First-principles data

formula & symmetry & functional & result \\
\hline
Rh$_5$Ga$_2$B & Pbam & the learned potential PET-MAD, at its own relaxed structure and not DFT's & V (MLIP-relaxed) 13.07 A^3/atom; MLIP formation energy of the MLIP-relaxed structure -0.454 eV/atom; energy above hull after MLIP-only relaxation 42 meV atom⁻¹ \\
Mn$_3$Fe$_2$Co & P3m1 & r²SCAN & ΔH$_f$ 0.01 eV/atom \\